Relaxed structures from a DFT study of the etch step (*O)3Si(CH3) + HF(g) + NH3(g) → (*O)2SiF(CH3) + *OH + NH3(g) (HF breaking the Si-O back bond, with NH3 as the proton's relay) on α-cristobalite SiO2(101) with 4.9 Si-CH3 per nm²

They can include metastable forms, forms that only their symmetry keeps from distorting, and reference structures, such as a clean host or a free molecule. Many lattices were held, and may come from another functional. Learned potentials proposed many of the starting structures, and made any amorphous part.

A slab (8 C, 1 F, 36 H, 1 N, 56 O and 32 Si atoms), relaxed in r2SCAN+rVV10 with the first 40 atoms held:
134
Lattice="12.8567 0 0 -2.0524 12.6918 0 0 0 27.5" pbc="T T F"
H 7.08 2.814 6
H 3.353 5.987 6
H -0.375 9.16 6
H 8.755 12.333 6
H 1.73 0.184 6.474
H 10.859 3.357 6.474
H 7.132 6.53 6.474
H 3.405 9.703 6.474
O 5.86 1.102 7.332
O 2.133 4.275 7.332
O 11.262 7.448 7.332
O 7.535 10.621 7.332
Si 6.589 2.542 7.355
Si 2.862 5.715 7.355
Si -0.866 8.888 7.355
Si 8.264 12.061 7.355
Si 2.254 0.295 7.843
O 9.267 0.518 7.773
Si 11.383 3.467 7.843
O 5.539 3.691 7.773
Si 7.656 6.64 7.843
O 1.812 6.864 7.773
Si 3.929 9.813 7.843
O 10.941 10.037 7.773
O 0 2.816 7.898
O 9.129 5.989 7.898
O 5.402 9.162 7.898
O 1.675 12.335 7.898
Si 5.232 0.017 8.345
O 2.383 1.84 8.29
Si 1.505 3.19 8.345
O 11.512 5.013 8.29
Si 10.634 6.363 8.345
O 7.785 8.186 8.29
Si 6.907 9.536 8.345
O 4.058 11.358 8.29
O 7.806 2.577 8.414
O 4.078 5.75 8.414
O 0.351 8.923 8.414
O 9.481 12.096 8.414
Si 9.101 1.715 8.849
Si 5.378 4.895 8.841
Si 1.648 8.067 8.842
Si 10.778 11.241 8.84
O 10.407 2.672 8.866
O 6.684 5.845 8.87
O 2.955 9.017 8.869
O -0.774 12.194 8.867
O 5.294 0.616 9.841
O 1.545 3.803 9.843
O 10.709 6.99 9.835
O 6.914 10.179 9.829
O 8.872 1.129 10.331
O 5.186 4.31 10.34
O 1.428 7.463 10.32
O 10.566 10.647 10.322
O 0.269 2.053 11.332
Si 1.01 3.482 11.329
O 9.397 5.267 11.284
Si 10.178 6.684 11.323
Si 4.942 0.355 11.396
O 5.757 8.44 11.39
Si 6.472 9.893 11.357
O 2.173 11.611 11.544
O -0.072 10.213 11.684
O 10.974 0.579 11.804
Si 9.508 1.274 11.809
O 3.848 1.495 11.806
Si 5.814 4.479 11.811
O -0.028 4.621 11.799
O 3.584 6.945 11.762
Si 2.102 7.592 11.781
O 9.14 7.816 11.788
Si -1.576 10.787 11.763
O 7.274 3.783 11.922
O 5.443 11.005 11.899
O 9.715 2.843 12.207
O 6.245 0.527 12.331
Si 12.459 0.959 12.334
Si 8.809 4.178 12.32
O 5.965 6.009 12.29
O 2.238 9.12 12.271
O 7.783 9.934 12.304
O -1.514 12.326 12.261
O 2.243 3.506 12.385
O 11.384 6.682 12.404
Si 5.043 7.358 12.354
Si 1.373 10.492 12.393
Si 3.561 2.691 12.843
O 1.164 6.783 12.82
Si 9.033 9.057 12.83
O 10.399 9.938 12.819
O 8.56 0.643 12.928
O 4.843 3.714 12.876
Si -0.156 5.844 12.86
Si 5.394 12.061 13.159
H 6.332 1.488 13.428
C 12.356 1.578 14.073
C 8.825 4.817 14.064
C 4.877 7.942 14.092
H 4.316 8.881 14.123
H 11.477 2.221 14.176
H 9.662 5.498 14.235
C 1.081 10.923 14.158
H 0.501 11.848 14.234
F 4.062 11.791 14.151
N 6.61 2.071 14.344
H 7.625 2.15 14.303
H 6.152 2.981 14.292
H 7.908 5.378 14.271
H 7.536 11.396 14.327
H 0.37 2.164 14.375
C 3.337 2.038 14.559
C -0.331 5.251 14.596
H 7.984 7.758 14.646
H 5.844 8.115 14.568
C 8.805 8.472 14.561
H 0.492 10.127 14.626
C 6.474 11.379 14.573
H 2.365 1.549 14.651
H 11.716 4.529 14.712
H 4.331 7.203 14.686
H 2.014 11.045 14.709
H 12.245 0.74 14.768
H 4.078 1.269 14.797
H 8.916 4.015 14.804
H 0.598 4.769 14.914
H 9.719 7.977 14.904
H 6.188 10.372 14.886
H 6.333 1.556 15.175
H 8.599 9.31 15.232
H 3.382 2.828 15.315
H -0.518 6.091 15.271
H 6.332 12.024 15.452

A slab (8 C, 1 F, 36 H, 1 N, 56 O and 32 Si atoms), relaxed in r2SCAN+rVV10 with the first 40 atoms held:
134
Lattice="12.8567 0 0 -2.0524 12.6918 0 0 0 27.5" pbc="T T F"
H 7.08 2.814 6
H 3.353 5.987 6
H -0.375 9.16 6
H 8.755 12.333 6
H 1.73 0.184 6.474
H 10.859 3.357 6.474
H 7.132 6.53 6.474
H 3.405 9.703 6.474
O 5.86 1.102 7.332
O 2.133 4.275 7.332
O 11.262 7.448 7.332
O 7.535 10.621 7.332
Si 6.589 2.542 7.355
Si 2.862 5.715 7.355
Si -0.866 8.888 7.355
Si 8.264 12.061 7.355
Si 2.254 0.295 7.843
O 9.267 0.518 7.773
Si 11.383 3.467 7.843
O 5.539 3.691 7.773
Si 7.656 6.64 7.843
O 1.812 6.864 7.773
Si 3.929 9.813 7.843
O 10.941 10.037 7.773
O 0 2.816 7.898
O 9.129 5.989 7.898
O 5.402 9.162 7.898
O 1.675 12.335 7.898
Si 5.232 0.017 8.345
O 2.383 1.84 8.29
Si 1.505 3.19 8.345
O 11.512 5.013 8.29
Si 10.634 6.363 8.345
O 7.785 8.186 8.29
Si 6.907 9.536 8.345
O 4.058 11.358 8.29
O 7.806 2.577 8.414
O 4.078 5.75 8.414
O 0.351 8.923 8.414
O 9.481 12.096 8.414
Si 5.378 4.893 8.844
Si 1.649 8.068 8.839
Si 10.782 11.243 8.839
Si 9.097 1.713 8.856
O 10.407 2.666 8.868
O 6.682 5.849 8.868
O 2.956 9.019 8.867
O -0.774 12.199 8.867
O 5.229 0.668 9.81
O 1.547 3.802 9.842
O 10.727 6.974 9.838
O 6.922 10.169 9.844
O 8.87 1.119 10.345
O 5.186 4.306 10.335
O 1.439 7.468 10.32
O 10.606 10.652 10.328
Si 1.011 3.51 11.334
O 9.506 5.181 11.3
Si 10.23 6.623 11.328
Si 4.846 0.513 11.366
O 0.29 2.068 11.36
O 5.874 8.372 11.41
Si 6.6 9.809 11.383
O 2.311 11.682 11.613
O 3.607 1.503 11.747
O 3.625 6.97 11.728
O 0.031 10.309 11.659
O 11.01 0.571 11.757
Si 9.536 1.235 11.809
Si 5.815 4.421 11.816
O -0.037 4.657 11.766
Si 2.142 7.613 11.765
O 9.16 7.727 11.799
Si -1.502 10.793 11.754
O 7.3 3.79 11.869
O 5.637 10.897 12.109
O 6.154 0.954 12.171
O 2.303 9.149 12.227
Si 12.477 0.961 12.34
O 9.679 2.777 12.284
Si 8.811 4.146 12.339
O 5.956 5.948 12.33
O 7.939 9.886 12.292
O -1.512 12.318 12.296
O 2.21 3.596 12.419
O 11.433 6.711 12.411
Si 5.083 7.317 12.357
Si 1.474 10.54 12.387
Si 3.498 2.702 12.838
O 4.822 3.648 12.833
O 1.212 6.808 12.816
Si 9.172 8.979 12.827
O 10.542 9.848 12.787
Si -0.108 5.863 12.853
O 8.687 0.498 12.973
H 6.183 1.348 13.082
Si 5.94 11.8 13.424
C 12.321 1.573 14.076
H 11.471 2.256 14.146
C 8.815 4.835 14.057
C 4.908 7.937 14.084
H 4.414 8.913 14.095
H 7.966 5.513 14.186
C 1.244 10.923 14.174
F 4.529 11.978 14.159
H 9.724 5.404 14.258
H 0.572 11.775 14.304
H 0.351 2.111 14.419
C 3.286 2.033 14.543
H 7.663 2.041 14.536
H 2.378 1.43 14.618
N 6.654 2.067 14.64
C -0.266 5.254 14.583
H 5.876 8.034 14.582
C 9.009 8.397 14.568
H 8.044 11.214 14.562
H 11.779 4.534 14.701
H 4.298 7.245 14.672
H 0.803 10.064 14.689
H 2.199 11.159 14.65
H 12.143 0.738 14.761
H 4.128 1.387 14.802
H 6.364 3.031 14.76
H 8.742 4.053 14.819
H 9.841 7.715 14.772
H 8.081 7.853 14.754
C 6.983 11.148 14.8
H 0.664 4.764 14.885
H 6.745 10.12 15.078
H 3.226 2.834 15.287
H -0.443 6.088 15.269
H 9.078 9.222 15.279
H 6.423 1.553 15.483
H 6.793 11.778 15.676

A slab (8 C, 1 F, 36 H, 1 N, 56 O and 32 Si atoms), relaxed in r2SCAN+rVV10 with the first 40 atoms held:
134
Lattice="12.8567 0 0 -2.0524 12.6918 0 0 0 27.5" pbc="T T F"
H 7.08 2.814 6
H 3.353 5.987 6
H -0.375 9.16 6
H 8.755 12.333 6
H 1.73 0.184 6.474
H 10.859 3.357 6.474
H 7.132 6.53 6.474
H 3.405 9.703 6.474
O 5.86 1.102 7.332
O 2.133 4.275 7.332
O 11.262 7.448 7.332
O 7.535 10.621 7.332
Si 6.589 2.542 7.355
Si 2.862 5.715 7.355
Si -0.866 8.888 7.355
Si 8.264 12.061 7.355
Si 2.254 0.295 7.843
O 9.267 0.518 7.773
Si 11.383 3.467 7.843
O 5.539 3.691 7.773
Si 7.656 6.64 7.843
O 1.812 6.864 7.773
Si 3.929 9.813 7.843
O 10.941 10.037 7.773
O 0 2.816 7.898
O 9.129 5.989 7.898
O 5.402 9.162 7.898
O 1.675 12.335 7.898
Si 5.232 0.017 8.345
O 2.383 1.84 8.29
Si 1.505 3.19 8.345
O 11.512 5.013 8.29
Si 10.634 6.363 8.345
O 7.785 8.186 8.29
Si 6.907 9.536 8.345
O 4.058 11.358 8.29
O 7.806 2.577 8.414
O 4.078 5.75 8.414
O 0.351 8.923 8.414
O 9.481 12.096 8.414
Si 9.103 1.719 8.843
Si 5.376 4.894 8.84
Si 1.649 8.067 8.841
Si 10.778 11.239 8.841
O 10.408 2.673 8.866
O 6.682 5.846 8.868
O 2.955 9.019 8.868
O -0.773 12.192 8.867
O 5.283 0.631 9.84
O 1.552 3.806 9.841
O 10.678 6.976 9.843
O 6.943 10.156 9.841
O 8.891 1.116 10.321
O 5.16 4.305 10.327
O 1.434 7.467 10.321
O 10.567 10.636 10.32
Si 4.754 0.372 11.342
Si 1.011 3.545 11.337
Si 10.139 6.712 11.341
Si 6.411 9.897 11.342
O 0.253 2.122 11.373
O 9.381 5.288 11.371
O 5.66 8.465 11.368
O 1.924 11.65 11.378
O 3.729 1.559 11.738
O -0.012 4.723 11.747
O 11.008 0.59 11.82
Si 9.541 1.268 11.792
O 7.269 3.774 11.839
Si 5.812 4.462 11.792
O 3.546 6.941 11.825
Si 2.084 7.631 11.789
O 9.111 7.884 11.76
O -0.173 10.112 11.824
Si -1.636 10.796 11.788
O 5.378 11.057 11.772
O 9.697 2.825 12.212
O 5.962 6.01 12.249
O 2.248 9.185 12.21
O -1.476 12.351 12.208
O 5.96 0.408 12.416
Si 12.494 0.981 12.35
O 2.224 3.58 12.412
Si 8.768 4.15 12.353
O 11.35 6.745 12.418
Si 5.031 7.344 12.351
O 7.631 9.926 12.408
Si 1.313 10.51 12.355
O 8.58 0.519 12.842
Si 3.54 2.728 12.844
Si -0.181 5.907 12.848
O 1.111 6.891 12.844
Si 8.949 9.082 12.848
O 10.249 10.053 12.841
O 4.826 3.735 12.855
Si 5.221 12.25 12.876
C 12.433 1.526 14.112
C 8.701 4.711 14.107
C 4.938 7.923 14.101
C 1.243 11.054 14.119
H 7.936 5.488 14.2
H 4.119 8.64 14.206
H 11.541 2.134 14.288
H 0.323 11.618 14.299
H 0.448 2.119 14.398
H 5.853 8.415 14.436
H 2.085 11.692 14.398
H 9.645 5.137 14.453
H 2.628 1.259 14.589
C 3.364 2.065 14.551
H 11.752 4.464 14.627
C -0.342 5.242 14.557
H 7.959 7.716 14.646
C 8.769 8.442 14.565
C 5.041 11.619 14.59
H 4.212 10.915 14.689
H 12.379 0.658 14.776
H 8.433 3.872 14.758
H 5.292 4.384 14.811
H 4.73 7.083 14.772
H 1.237 10.186 14.786
H 4.322 1.672 14.907
H 0.61 4.803 14.869
H 9.695 7.951 14.878
H 5.958 11.107 14.894
H 3.034 2.843 15.247
H -0.594 6.036 15.265
H 8.567 9.26 15.264
H 4.875 12.459 15.271
F 6.792 2.045 15.788
H 6.352 2.929 15.821
N 5.649 4.318 15.764
H 6.287 5.09 15.917
H 4.87 4.426 16.403

A slab (8 C, 1 F, 36 H, 1 N, 56 O and 32 Si atoms), relaxed in r2SCAN+rVV10 with the first 40 atoms held:
134
Lattice="12.8567 0 0 -2.0524 12.6918 0 0 0 27.5" pbc="T T F"
H 7.08 2.814 6
H 3.353 5.987 6
H -0.375 9.16 6
H 8.755 12.333 6
H 1.73 0.184 6.474
H 10.859 3.357 6.474
H 7.132 6.53 6.474
H 3.405 9.703 6.474
O 5.86 1.102 7.332
O 2.133 4.275 7.332
O 11.262 7.448 7.332
O 7.535 10.621 7.332
Si 6.589 2.542 7.355
Si 2.862 5.715 7.355
Si -0.866 8.888 7.355
Si 8.264 12.061 7.355
Si 2.254 0.295 7.843
O 9.267 0.518 7.773
Si 11.383 3.467 7.843
O 5.539 3.691 7.773
Si 7.656 6.64 7.843
O 1.812 6.864 7.773
Si 3.929 9.813 7.843
O 10.941 10.037 7.773
O 0 2.816 7.898
O 9.129 5.989 7.898
O 5.402 9.162 7.898
O 1.675 12.335 7.898
Si 5.232 0.017 8.345
O 2.383 1.84 8.29
Si 1.505 3.19 8.345
O 11.512 5.013 8.29
Si 10.634 6.363 8.345
O 7.785 8.186 8.29
Si 6.907 9.536 8.345
O 4.058 11.358 8.29
O 7.806 2.577 8.414
O 4.078 5.75 8.414
O 0.351 8.923 8.414
O 9.481 12.096 8.414
Si 9.104 1.721 8.842
Si 5.378 4.893 8.844
Si 1.648 8.067 8.842
Si 10.778 11.24 8.842
O 10.409 2.673 8.865
O 6.681 5.848 8.868
O 2.955 9.018 8.868
O -0.772 12.191 8.867
O 5.279 0.621 9.85
O 1.54 3.802 9.842
O 10.672 6.997 9.834
O 6.944 10.145 9.843
O 8.888 1.127 10.321
O 5.184 4.291 10.33
O 1.426 7.468 10.321
O 10.56 10.642 10.321
Si 4.728 0.361 11.344
Si 0.988 3.542 11.335
O 9.346 5.288 11.296
Si 10.11 6.714 11.32
Si 6.389 9.877 11.332
O 0.24 2.115 11.382
O 5.625 8.454 11.361
O 1.916 11.632 11.377
O 3.696 1.539 11.743
O -0.041 4.716 11.738
O 5.35 11.05 11.731
O 10.987 0.596 11.837
Si 9.53 1.287 11.796
Si 5.8 4.453 11.813
O 3.515 6.932 11.845
Si 2.055 7.621 11.799
O 9.078 7.876 11.759
O -0.199 10.115 11.839
Si -1.662 10.802 11.796
O 7.261 3.774 11.926
O 9.684 2.842 12.217
O 5.934 6.004 12.249
O 2.219 9.174 12.229
O -1.504 12.352 12.228
O 5.928 0.396 12.443
Si 12.471 0.989 12.377
O 2.209 3.592 12.401
Si 8.783 4.187 12.352
O 11.31 6.728 12.408
Si 5.004 7.336 12.359
O 7.591 9.912 12.416
Si 1.29 10.503 12.361
O 8.535 0.534 12.817
Si 3.508 2.724 12.838
Si -0.221 5.893 12.846
O 1.068 6.883 12.84
O 10.214 10.05 12.833
Si 5.211 12.227 12.841
O 4.819 3.688 12.852
Si 8.918 9.074 12.851
C 12.404 1.544 14.134
H 6.539 2.108 14.082
C 8.835 4.861 14.071
C 4.93 7.913 14.109
C 1.223 11.069 14.117
H 9.618 5.616 14.175
H 4.107 8.622 14.229
H 0.402 11.778 14.249
H 7.887 5.351 14.313
H 11.427 1.978 14.367
H 0.312 2.288 14.368
H 5.847 8.407 14.434
H 2.146 11.561 14.434
C 3.286 2.05 14.538
C 5.084 11.552 14.547
H 2.374 1.455 14.612
H 11.684 4.462 14.622
C -0.398 5.228 14.551
C 8.745 8.458 14.576
H 7.958 7.71 14.676
H 4.246 10.864 14.67
H 12.54 0.693 14.808
H 4.122 1.398 14.805
H 9.033 4.075 14.804
H 4.74 7.067 14.776
H 1.044 10.219 14.783
H 6.005 11.007 14.777
H 0.548 4.78 14.871
H 9.683 8.005 14.908
N 6.844 2.375 15.016
H 6.677 3.374 15.086
H 8.346 2.035 15.314
H 3.225 2.854 15.278
H -0.642 6.027 15.257
H 8.519 9.289 15.251
H 4.996 12.351 15.288
F 9.295 1.883 15.546
H 6.214 1.93 15.675

A slab (8 C, 1 F, 36 H, 1 N, 56 O and 32 Si atoms), relaxed in r2SCAN+rVV10 with the first 40 atoms held:
134
Lattice="12.8567 0 0 -2.0524 12.6918 0 0 0 27.5" pbc="T T F"
H 7.08 2.814 6
H 3.353 5.987 6
H -0.375 9.16 6
H 8.755 12.333 6
H 1.73 0.184 6.474
H 10.859 3.357 6.474
H 7.132 6.53 6.474
H 3.405 9.703 6.474
O 5.86 1.102 7.332
O 2.133 4.275 7.332
O 11.262 7.448 7.332
O 7.535 10.621 7.332
Si 6.589 2.542 7.355
Si 2.862 5.715 7.355
Si -0.866 8.888 7.355
Si 8.264 12.061 7.355
Si 2.254 0.295 7.843
O 9.267 0.518 7.773
Si 11.383 3.467 7.843
O 5.539 3.691 7.773
Si 7.656 6.64 7.843
O 1.812 6.864 7.773
Si 3.929 9.813 7.843
O 10.941 10.037 7.773
O 0 2.816 7.898
O 9.129 5.989 7.898
O 5.402 9.162 7.898
O 1.675 12.335 7.898
Si 5.232 0.017 8.345
O 2.383 1.84 8.29
Si 1.505 3.19 8.345
O 11.512 5.013 8.29
Si 10.634 6.363 8.345
O 7.785 8.186 8.29
Si 6.907 9.536 8.345
O 4.058 11.358 8.29
O 7.806 2.577 8.414
O 4.078 5.75 8.414
O 0.351 8.923 8.414
O 9.481 12.096 8.414
Si 9.103 1.719 8.843
Si 5.376 4.894 8.84
Si 1.649 8.067 8.84
Si 10.778 11.239 8.841
O 10.408 2.673 8.866
O 6.682 5.846 8.868
O 2.955 9.018 8.868
O -0.773 12.192 8.867
O 5.284 0.629 9.842
O 1.553 3.806 9.841
O 10.679 6.978 9.843
O 6.944 10.153 9.842
O 8.886 1.116 10.319
O 5.161 4.303 10.326
O 1.433 7.465 10.32
O 10.566 10.637 10.321
Si 4.758 0.365 11.344
Si 1.015 3.535 11.338
Si 10.143 6.703 11.34
Si 6.414 9.891 11.344
O 0.265 2.108 11.367
O 9.389 5.277 11.357
O 5.664 8.459 11.371
O 1.934 11.641 11.378
O 3.732 1.549 11.746
O 11.01 0.585 11.803
Si 9.543 1.262 11.787
O 7.273 3.77 11.833
Si 5.816 4.458 11.791
O -0.014 4.705 11.756
O 3.548 6.935 11.817
Si 2.085 7.622 11.786
O 9.11 7.868 11.767
O -0.171 10.108 11.815
Si -1.635 10.789 11.787
O 5.381 11.05 11.777
O 9.7 2.818 12.211
O 2.248 9.174 12.214
O -1.48 12.342 12.219
Si 12.492 0.975 12.343
Si 8.774 4.145 12.345
O 5.965 6.005 12.25
O 5.964 0.4 12.419
O 2.228 3.572 12.413
O 11.354 6.734 12.417
Si 5.031 7.337 12.35
O 7.635 9.917 12.409
Si 1.315 10.501 12.351
O 8.587 0.512 12.841
Si 3.546 2.723 12.847
O 1.116 6.877 12.84
Si 8.951 9.071 12.85
O 10.254 10.038 12.839
O 4.832 3.729 12.854
Si -0.178 5.896 12.85
Si 5.226 12.245 12.879
C 12.404 1.531 14.1
C 8.71 4.717 14.095
C 4.927 7.91 14.102
C 1.23 11.045 14.111
H 11.556 2.209 14.233
H 7.955 5.505 14.182
H 4.122 8.643 14.198
H 0.371 11.706 14.252
H 0.45 2.053 14.425
H 9.659 5.131 14.442
H 2.124 11.585 14.434
H 5.847 8.381 14.454
H 2.623 1.277 14.609
C 3.373 2.069 14.558
C -0.334 5.243 14.564
C 8.775 8.439 14.57
C 5.059 11.611 14.594
H 8.428 3.884 14.748
H 11.744 4.483 14.651
H 7.952 7.729 14.665
H 4.24 10.898 14.702
H 12.249 0.672 14.759
H 5.306 4.397 14.812
H 4.691 7.071 14.765
H 1.097 10.181 14.768
H 4.328 1.661 14.904
H 0.612 4.786 14.867
H 9.694 7.93 14.876
H 5.985 11.107 14.886
H 3.066 2.858 15.253
H -0.559 6.048 15.27
H 8.598 9.263 15.267
H 4.895 12.449 15.277
F 6.828 2.046 15.717
H 6.381 2.926 15.776
N 5.675 4.312 15.758
H 6.312 5.084 15.92
H 4.903 4.403 16.409

A slab (8 C, 1 F, 36 H, 1 N, 56 O and 32 Si atoms), relaxed in r2SCAN+rVV10 with the first 40 atoms held:
134
Lattice="12.8567 0 0 -2.0524 12.6918 0 0 0 27.5" pbc="T T F"
H 7.08 2.814 6
H 3.353 5.987 6
H -0.375 9.16 6
H 8.755 12.333 6
H 1.73 0.184 6.474
H 10.859 3.357 6.474
H 7.132 6.53 6.474
H 3.405 9.703 6.474
O 5.86 1.102 7.332
O 2.133 4.275 7.332
O 11.262 7.448 7.332
O 7.535 10.621 7.332
Si 6.589 2.542 7.355
Si 2.862 5.715 7.355
Si -0.866 8.888 7.355
Si 8.264 12.061 7.355
Si 2.254 0.295 7.843
O 9.267 0.518 7.773
Si 11.383 3.467 7.843
O 5.539 3.691 7.773
Si 7.656 6.64 7.843
O 1.812 6.864 7.773
Si 3.929 9.813 7.843
O 10.941 10.037 7.773
O 0 2.816 7.898
O 9.129 5.989 7.898
O 5.402 9.162 7.898
O 1.675 12.335 7.898
Si 5.232 0.017 8.345
O 2.383 1.84 8.29
Si 1.505 3.19 8.345
O 11.512 5.013 8.29
Si 10.634 6.363 8.345
O 7.785 8.186 8.29
Si 6.907 9.536 8.345
O 4.058 11.358 8.29
O 7.806 2.577 8.414
O 4.078 5.75 8.414
O 0.351 8.923 8.414
O 9.481 12.096 8.414
Si 9.104 1.721 8.841
Si 5.378 4.893 8.843
Si 1.648 8.067 8.842
Si 10.778 11.24 8.841
O 10.41 2.673 8.866
O 6.681 5.848 8.868
O 2.955 9.018 8.868
O -0.772 12.191 8.867
O 5.28 0.621 9.85
O 1.539 3.8 9.843
O 10.674 6.995 9.836
O 6.947 10.144 9.843
O 8.886 1.127 10.32
O 5.184 4.29 10.329
O 1.427 7.469 10.322
O 10.558 10.643 10.32
Si 4.732 0.356 11.344
Si 0.992 3.537 11.337
O 9.355 5.283 11.298
Si 10.117 6.709 11.323
Si 6.395 9.874 11.334
O 0.247 2.11 11.389
O 5.635 8.45 11.362
O 1.924 11.625 11.376
O 3.699 1.531 11.748
O -0.039 4.708 11.744
O 5.355 11.045 11.734
O 10.99 0.592 11.828
Si 9.532 1.282 11.794
Si 5.805 4.45 11.81
O 3.521 6.931 11.841
Si 2.059 7.617 11.799
O 9.084 7.871 11.763
O -0.197 10.112 11.829
Si -1.66 10.799 11.794
O 7.267 3.77 11.916
O 9.688 2.837 12.216
O 5.94 6 12.248
O 2.219 9.168 12.237
O -1.503 12.347 12.232
O 5.933 0.392 12.442
Si 12.471 0.983 12.377
O 2.216 3.59 12.401
Si 8.787 4.181 12.35
O 11.317 6.724 12.411
Si 5.01 7.332 12.357
O 7.597 9.908 12.417
Si 1.29 10.498 12.358
O 8.54 0.53 12.818
Si 3.514 2.722 12.838
Si -0.214 5.888 12.849
O 1.077 6.874 12.841
O 10.221 10.044 12.833
Si 5.215 12.224 12.842
O 4.828 3.682 12.85
Si 8.924 9.07 12.852
C 12.384 1.533 14.134
H 6.546 2.106 14.081
C 8.833 4.849 14.071
C 4.936 7.903 14.108
C 1.206 11.069 14.108
H 9.624 5.594 14.184
H 4.122 8.621 14.23
H 0.443 11.846 14.206
H 11.421 2.01 14.342
H 7.888 5.35 14.306
H 0.317 2.24 14.396
H 5.86 8.382 14.438
C 3.292 2.052 14.54
H 2.153 11.48 14.465
C 5.093 11.547 14.549
H 2.363 1.485 14.626
H 11.69 4.469 14.637
C -0.385 5.227 14.556
C 8.756 8.454 14.578
H 7.98 7.695 14.678
H 4.257 10.857 14.673
H 12.459 0.672 14.806
H 4.111 1.374 14.796
H 9.015 4.058 14.803
H 4.735 7.055 14.77
H 0.925 10.239 14.763
H 6.015 11.002 14.772
H 0.56 4.772 14.869
H 9.701 8.016 14.91
N 6.828 2.368 15.023
H 6.656 3.366 15.095
H 8.329 2.024 15.347
H 3.266 2.857 15.281
H -0.615 6.031 15.262
H 8.518 9.283 15.252
H 5.009 12.343 15.292
F 9.274 1.87 15.584
H 6.182 1.918 15.663

A slab (8 C, 1 F, 33 H, 56 O and 32 Si atoms), relaxed in r2SCAN+rVV10 with the first 40 atoms held:
130
Lattice="12.8567 0 0 -2.0524 12.6918 0 0 0 27.5" pbc="T T F"
H 7.08 2.814 6
H 3.353 5.987 6
H -0.375 9.16 6
H 8.755 12.333 6
H 1.73 0.184 6.474
H 10.859 3.357 6.474
H 7.132 6.53 6.474
H 3.405 9.703 6.474
O 5.86 1.102 7.332
O 2.133 4.275 7.332
O 11.262 7.448 7.332
O 7.535 10.621 7.332
Si 6.589 2.542 7.355
Si 2.862 5.715 7.355
Si -0.866 8.888 7.355
Si 8.264 12.061 7.355
Si 2.254 0.295 7.843
O 9.267 0.518 7.773
Si 11.383 3.467 7.843
O 5.539 3.691 7.773
Si 7.656 6.64 7.843
O 1.812 6.864 7.773
Si 3.929 9.813 7.843
O 10.941 10.037 7.773
O 0 2.816 7.898
O 9.129 5.989 7.898
O 5.402 9.162 7.898
O 1.675 12.335 7.898
Si 5.232 0.017 8.345
O 2.383 1.84 8.29
Si 1.505 3.19 8.345
O 11.512 5.013 8.29
Si 10.634 6.363 8.345
O 7.785 8.186 8.29
Si 6.907 9.536 8.345
O 4.058 11.358 8.29
O 7.806 2.577 8.414
O 4.078 5.75 8.414
O 0.351 8.923 8.414
O 9.481 12.096 8.414
Si 5.377 4.892 8.844
Si 1.649 8.068 8.839
Si 10.783 11.243 8.839
Si 9.099 1.714 8.855
O 10.407 2.667 8.867
O 6.68 5.849 8.867
O 2.955 9.022 8.868
O -0.773 12.198 8.867
O 5.212 0.685 9.801
O 1.558 3.807 9.841
O 10.735 6.977 9.836
O 6.905 10.162 9.853
O 8.887 1.106 10.34
O 5.176 4.294 10.329
O 1.447 7.468 10.321
O 10.609 10.649 10.328
Si 4.817 0.495 11.343
Si 1.044 3.513 11.34
O 9.532 5.189 11.317
Si 10.25 6.63 11.332
O 0.337 2.064 11.365
O 5.886 8.369 11.443
Si 6.602 9.81 11.401
O 0.039 10.29 11.642
O 2.322 11.661 11.603
O 11.049 0.572 11.741
O 3.643 6.964 11.718
Si -1.491 10.785 11.75
Si 9.576 1.239 11.794
O 3.59 1.468 11.779
O 7.334 3.776 11.786
Si 5.844 4.393 11.796
O -0.011 4.649 11.783
Si 2.159 7.603 11.762
O 9.18 7.736 11.797
O 6.151 0.977 12.116
O 9.725 2.782 12.245
O 2.316 9.139 12.232
O 5.646 10.893 12.156
Si 12.513 0.957 12.336
Si 8.825 4.129 12.322
O 5.97 5.921 12.313
O 7.954 9.896 12.294
O -1.48 12.31 12.289
O 2.256 3.604 12.413
O 11.461 6.72 12.404
Si 5.1 7.288 12.364
Si 1.476 10.521 12.38
Si 3.53 2.697 12.849
O 4.885 3.59 12.821
O 1.236 6.8 12.818
Si 9.184 8.982 12.831
O 10.555 9.851 12.793
Si -0.09 5.864 12.86
O 8.728 0.505 12.959
H 6.134 1.01 13.075
Si 5.993 11.821 13.444
C 12.363 1.564 14.073
C 8.743 4.75 14.056
H 8.001 5.549 14.129
C 4.919 7.871 14.104
H 4.401 8.834 14.137
H 11.517 2.252 14.151
C 1.239 10.932 14.158
F 4.587 12.149 14.161
H 0.632 11.835 14.268
H 0.399 2.096 14.411
H 9.698 5.143 14.409
C 3.346 2.077 14.575
C -0.25 5.267 14.594
H 5.887 7.982 14.599
C 9.018 8.383 14.565
H 8.053 11.193 14.615
H 2.479 1.422 14.682
H 8.436 3.944 14.73
H 11.802 4.539 14.715
H 4.331 7.152 14.682
H 8.083 7.848 14.743
H 0.72 10.116 14.669
H 2.197 11.1 14.658
H 12.185 0.73 14.758
H 9.839 7.683 14.752
C 6.987 11.138 14.834
H 4.228 1.505 14.88
H 0.684 4.788 14.902
H 6.733 10.106 15.08
H 3.235 2.909 15.277
H -0.437 6.103 15.274
H 9.099 9.192 15.292
H 6.787 11.752 15.718
